Computed values

PBEsol + defect scattering theory predicts that Ar substituting for Ru in cubic ruthenium monoaluminide (RuAl) (Pm-3m, cubic) (remark: not checked against measurements) has a dilute-limit defect resistivity per at.% of 12.4 μΩ cm per at.%.

RPBE//rev-vdW-DF2 gives AlH3I adsorbed on Al-terminated γ-TiAl(110) (remark: the same calculation in rev-vdW-DF2 missed its lab check; a bond is so stretched that an adsorbate may be little more than its pieces) a formation energy, ΔE_form, using solid Al, HI gas and H2 gas as references of -1.95 eV.